Computed values

At the ωB97X-D3(BJ) level, the reactant complex of the gas-phase ligand exchange HfH3F + BH3 → HfH4 + BH2F (singlet) shows a H-B Mayer bond order (additional bond between the two reactants) of 0.67 and a total Hirshfeld charge on the first reactant's atoms of 0.14 e.